* one NH3 molecule on free-standing graphene with a six-atom hole (one ring), physisorbed configuration: HSE06-D3(BJ) on r2SCAN+rVV10 geometries (remark: the molecule can also react with the sheet) size of the largest atomic moment that opposes the main one (in its PAW sphere) 0.58 μB, size of the largest atomic moment (in its PAW sphere) 0.58 μB